Relaxed structures from a DFT study of the reaction Ga(CH3)2* + H* → GaCH3* + CH4(g) (elimination from an adsorbed fragment; the group's CH3 leaves with the other site's H, and its Ga atom bonds to that site) at two bonded surface atoms (Si-Ga(CH3)2 and Si-H) on otherwise H-covered Si(110)

They can include metastable forms, forms that only their symmetry keeps from distorting, and reference structures, such as a clean host or a free molecule. Many lattices were held, and may come from another functional. Learned potentials proposed many of the starting structures, and made any amorphous part.

A slab (2 C, 1 Ga, 29 H and 60 Si atoms), relaxed in r2SCAN+rVV10 with the first 24 atoms held:
92
Lattice="11.5311 0 0 0 10.8716 0 0 0 25" pbc="T T F"
H 0 0.499 6
H 3.844 0.499 6
H 7.687 0.499 6
H 1.922 3.578 6
H 5.766 3.578 6
H 9.609 3.578 6
H 0 5.934 6
H 3.844 5.934 6
H 7.687 5.934 6
H 1.922 9.014 6
H 5.766 9.014 6
H 9.609 9.014 6
Si 0 1.359 7.217
Si 3.844 1.359 7.217
Si 7.687 1.359 7.217
Si 1.922 2.718 7.217
Si 5.766 2.718 7.217
Si 9.609 2.718 7.217
Si 0 6.795 7.217
Si 3.844 6.795 7.217
Si 7.687 6.795 7.217
Si 1.922 8.154 7.217
Si 5.766 8.154 7.217
Si 9.609 8.154 7.217
Si 3.845 0.001 9.13
Si 7.686 0 9.127
Si 1.922 4.077 9.126
Si 5.766 4.074 9.136
Si 9.609 4.079 9.125
Si 0.001 5.433 9.126
Si 3.846 5.432 9.125
Si 7.686 5.433 9.127
Si 1.923 9.514 9.127
Si 5.765 9.514 9.127
Si 9.608 9.514 9.128
Si 0 10.869 9.127
Si 3.846 1.361 11.048
Si 7.687 1.36 11.044
Si 11.53 1.359 11.042
Si 1.922 2.716 11.041
Si 9.609 2.717 11.037
Si 0.002 6.794 11.041
Si 3.846 6.793 11.039
Si 7.685 6.793 11.043
Si 9.61 8.147 11.042
Si 1.924 8.151 11.042
Si 5.765 8.154 11.043
Si 5.766 2.721 11.067
Si 3.844 0.007 12.968
Si 1.922 4.077 12.957
Si 5.764 4.074 13.001
Si 9.61 4.076 12.953
Si 0 5.434 12.958
Si 3.845 5.435 12.957
Si 7.684 5.431 12.96
Si 1.923 9.516 12.956
Si 5.767 9.522 12.955
Si 9.609 9.502 12.96
Si 7.695 10.868 12.957
Si 11.529 10.864 12.956
Si 3.838 6.82 14.848
Si 0.002 1.363 14.859
Si 3.865 1.387 14.872
Si 7.677 1.373 14.854
Si 1.924 2.704 14.859
Si 9.611 2.703 14.853
Si 0 6.798 14.869
Si 7.676 6.806 14.862
Si 9.608 8.137 14.875
Si 1.913 8.152 14.864
Si 5.761 8.156 14.86
Si 5.78 2.75 14.951
H 0.003 0.498 16.079
H 3.838 0.512 16.086
H 7.7 0.5 16.069
H 1.892 3.584 16.067
H 9.63 3.589 16.055
H 0.01 5.927 16.085
H 7.645 5.927 16.079
H 3.848 5.954 16.062
H 1.916 9.02 16.081
H 5.762 9.015 16.084
H 9.608 9.011 16.087
Ga 5.875 3.71 17.174
H 3.384 4.365 17.617
H 8.099 2.616 17.93
H 8.193 4.372 18.046
C 7.538 3.51 18.21
C 4.312 4.334 18.185
H 4.512 5.33 18.593
H 4.187 3.654 19.036
H 7.297 3.465 19.275

A slab (2 C, 1 Ga, 29 H and 60 Si atoms), relaxed in r2SCAN+rVV10 with the first 24 atoms held:
92
Lattice="11.5311 0 0 0 10.8716 0 0 0 25" pbc="T T F"
H 0 0.499 6
H 3.844 0.499 6
H 7.687 0.499 6
H 1.922 3.578 6
H 5.766 3.578 6
H 9.609 3.578 6
H 0 5.934 6
H 3.844 5.934 6
H 7.687 5.934 6
H 1.922 9.014 6
H 5.766 9.014 6
H 9.609 9.014 6
Si 0 1.359 7.217
Si 3.844 1.359 7.217
Si 7.687 1.359 7.217
Si 1.922 2.718 7.217
Si 5.766 2.718 7.217
Si 9.609 2.718 7.217
Si 0 6.795 7.217
Si 3.844 6.795 7.217
Si 7.687 6.795 7.217
Si 1.922 8.154 7.217
Si 5.766 8.154 7.217
Si 9.609 8.154 7.217
Si 3.844 0.001 9.129
Si 7.685 0.001 9.129
Si 1.922 4.079 9.125
Si 5.765 4.073 9.137
Si 9.608 4.078 9.125
Si -0.001 5.433 9.125
Si 3.845 5.433 9.127
Si 7.685 5.432 9.126
Si 1.923 9.514 9.128
Si 5.765 9.514 9.127
Si 9.607 9.514 9.127
Si 0 10.869 9.126
Si 0 1.361 11.04
Si 3.844 1.362 11.045
Si 7.686 1.362 11.046
Si 1.922 2.719 11.039
Si 9.608 2.718 11.04
Si 3.846 6.791 11.045
Si 7.684 6.791 11.043
Si 11.529 6.793 11.041
Si 1.922 8.146 11.041
Si 9.607 8.148 11.039
Si 5.765 8.152 11.043
Si 5.765 2.723 11.068
Si 0 10.861 12.949
Si 3.836 0.003 12.961
Si 7.691 0.001 12.96
Si 1.92 4.076 12.957
Si 5.766 4.073 13.005
Si 9.609 4.075 12.958
Si 3.845 5.432 12.965
Si 7.686 5.433 12.963
Si 11.53 5.434 12.958
Si 1.922 9.507 12.956
Si 5.762 9.525 12.95
Si 9.608 9.509 12.953
Si 0 1.353 14.854
Si 3.859 1.379 14.863
Si 7.672 1.375 14.862
Si 1.917 2.698 14.854
Si 9.611 2.696 14.855
Si 3.848 6.814 14.862
Si 7.685 6.821 14.854
Si 11.529 6.799 14.868
Si 1.917 8.145 14.869
Si 9.615 8.149 14.866
Si 5.764 8.162 14.857
Si 5.766 2.745 14.954
H 0 0.484 16.071
H 3.836 0.504 16.078
H 7.696 0.499 16.076
H 1.876 3.579 16.059
H 9.644 3.575 16.061
H 3.874 5.947 16.084
H 11.526 5.928 16.083
H 7.661 5.96 16.076
H 1.916 9.021 16.08
H 5.762 9.023 16.079
H 9.616 9.022 16.08
Ga 5.761 3.66 17.198
H 8.23 4.387 17.611
H 3.289 4.257 17.699
C 4.079 3.712 18.216
C 7.434 3.925 18.194
H 3.722 2.687 18.362
H 7.787 2.935 18.506
H 7.25 4.516 19.095
H 4.242 4.163 19.197

A slab (2 C, 1 Ga, 29 H and 60 Si atoms), relaxed in r2SCAN+rVV10 with the first 24 atoms held:
92
Lattice="11.5311 0 0 0 10.8716 0 0 0 25" pbc="T T F"
H 0 0.499 6
H 3.844 0.499 6
H 7.687 0.499 6
H 1.922 3.578 6
H 5.766 3.578 6
H 9.609 3.578 6
H 0 5.934 6
H 3.844 5.934 6
H 7.687 5.934 6
H 1.922 9.014 6
H 5.766 9.014 6
H 9.609 9.014 6
Si 0 1.359 7.217
Si 3.844 1.359 7.217
Si 7.687 1.359 7.217
Si 1.922 2.718 7.217
Si 5.766 2.718 7.217
Si 9.609 2.718 7.217
Si 0 6.795 7.217
Si 3.844 6.795 7.217
Si 7.687 6.795 7.217
Si 1.922 8.154 7.217
Si 5.766 8.154 7.217
Si 9.609 8.154 7.217
Si 0.003 0.002 9.128
Si 3.847 0.006 9.138
Si 7.686 0.003 9.127
Si 1.925 4.073 9.127
Si 5.765 4.071 9.135
Si 9.609 4.072 9.127
Si -0.001 5.425 9.122
Si 3.846 5.431 9.126
Si 7.689 5.429 9.126
Si 1.924 9.518 9.125
Si 5.766 9.518 9.126
Si 9.612 9.522 9.123
Si 0.006 1.358 11.048
Si 7.687 1.36 11.047
Si 1.929 2.713 11.044
Si 9.612 2.712 11.045
Si 3.845 6.802 11.033
Si 7.701 6.806 11.03
Si 11.524 6.787 11.033
Si 1.912 8.138 11.026
Si 5.772 8.149 11.035
Si 9.618 8.162 11.035
Si 3.847 1.347 11.08
Si 5.767 2.723 11.069
Si 1.929 4.088 12.946
Si 5.789 4.145 12.954
Si 9.616 4.075 12.96
Si 0.003 5.436 12.955
Si 3.843 5.455 12.954
Si 7.718 5.465 12.951
Si 1.899 9.47 12.953
Si 5.776 9.49 12.96
Si 9.615 9.513 12.961
Si 3.824 10.794 12.968
Si 0.006 10.87 12.969
Si 7.69 10.863 12.957
Si 1.995 2.684 14.815
Si 5.731 2.695 14.771
Si 3.871 1.256 14.873
Si 0.03 1.382 14.871
Si 7.668 1.373 14.851
Si 9.611 2.702 14.867
Si 3.846 6.804 14.875
Si 7.701 6.805 14.876
Si 11.526 6.789 14.874
Si 1.914 8.129 14.879
Si 5.774 8.136 14.877
Si 9.618 8.149 14.873
H 2.024 3.562 16.037
H 0.036 0.517 16.091
H 7.651 0.499 16.063
H 9.599 3.572 16.085
H 3.85 5.917 16.082
H 7.708 5.913 16.077
H 11.512 5.909 16.084
H 1.909 9.019 16.08
H 5.775 9.02 16.084
H 9.624 9.026 16.086
Ga 4.597 2.478 16.83
H 5.711 0.265 17.921
H 6.84 1.592 18.357
H 3.155 3.761 18.445
C 3.865 2.942 18.577
C 6.423 0.631 18.666
H 7.237 10.782 18.742
H 3.354 2.082 19.011
H 4.671 3.269 19.235
H 5.924 0.74 19.628

A slab (1 C, 1 Ga, 25 H and 60 Si atoms), relaxed in r2SCAN+rVV10 with the first 24 atoms held:
87
Lattice="11.5311 0 0 0 10.8716 0 0 0 25" pbc="T T F"
H 0 0.499 6
H 3.844 0.499 6
H 7.687 0.499 6
H 1.922 3.578 6
H 5.766 3.578 6
H 9.609 3.578 6
H 0 5.934 6
H 3.844 5.934 6
H 7.687 5.934 6
H 1.922 9.014 6
H 5.766 9.014 6
H 9.609 9.014 6
Si 0 1.359 7.217
Si 3.844 1.359 7.217
Si 7.687 1.359 7.217
Si 1.922 2.718 7.217
Si 5.766 2.718 7.217
Si 9.609 2.718 7.217
Si 0 6.795 7.217
Si 3.844 6.795 7.217
Si 7.687 6.795 7.217
Si 1.922 8.154 7.217
Si 5.766 8.154 7.217
Si 9.609 8.154 7.217
Si 0.001 0.003 9.128
Si 3.844 0.005 9.135
Si 7.685 0.004 9.131
Si 1.923 4.073 9.129
Si 5.763 4.069 9.136
Si 9.605 4.07 9.128
Si 3.844 5.43 9.126
Si 7.687 5.429 9.126
Si 11.526 5.422 9.121
Si 1.921 9.517 9.125
Si 5.765 9.517 9.126
Si 9.61 9.522 9.123
Si 0 1.358 11.049
Si 1.923 2.713 11.049
Si 9.606 2.713 11.048
Si 3.84 6.8 11.034
Si 7.7 6.805 11.028
Si 11.518 6.781 11.032
Si 1.903 8.132 11.021
Si 5.77 8.145 11.033
Si 9.615 8.162 11.034
Si 3.843 1.349 11.071
Si 7.681 1.361 11.055
Si 5.763 2.726 11.075
Si 1.886 9.463 12.945
Si 3.814 10.776 12.939
Si 1.924 4.086 12.956
Si 5.784 4.149 12.961
Si 9.608 4.074 12.966
Si 11.528 5.432 12.959
Si 3.837 5.457 12.956
Si 7.712 5.469 12.952
Si 5.772 9.486 12.955
Si 9.607 9.512 12.961
Si 7.682 10.865 12.968
Si 11.529 10.869 12.968
Si 3.867 1.263 14.815
Si 1.982 2.676 14.827
Si 5.714 2.714 14.789
Si 0.016 1.375 14.876
Si 7.644 1.379 14.865
Si 9.597 2.7 14.874
Si 3.839 6.807 14.875
Si 7.694 6.81 14.877
Si 11.522 6.791 14.874
Si 1.908 8.132 14.875
Si 5.766 8.14 14.876
Si 9.613 8.15 14.874
H 0.024 0.506 16.092
H 7.616 0.524 16.094
H 2.039 3.533 16.064
H 9.6 3.575 16.087
H 3.841 5.921 16.082
H 7.698 5.916 16.076
H 11.51 5.91 16.083
H 1.904 9.031 16.07
H 5.764 9.028 16.08
H 9.626 9.03 16.084
Ga 4.608 2.278 16.847
C 4.136 2.534 18.722
H 3.422 3.359 18.783
H 3.681 1.629 19.125
H 5.025 2.796 19.298
